DFT results

Task: estimate the PBEsol result for a (101)-oriented surface of tetragonal Zr-Ti-Ag compound ZrTiAg (P4/nmm) (9.7 Å film).
Answer: vacuum work function 3.87 eV

Task: estimate the r2SCAN result for the (001) surface of VPtB (Cmcm) (4.4 Å film).
Answer: vacuum work function 4.92 eV

Q: What does r2SCAN+D3(BJ)-ATM give for the (010) surface of Zr2Ti3Ge4 (P21/c) (13.8 Å film)?
A: The vacuum work function is 3.33 eV.

Q: What does HSE06 give for a (010)-oriented surface of monoclinic Bi$_3$AsSe$_2$ (C2/c) (6.9 Å film)?
A: The vacuum work function is 4.22 eV.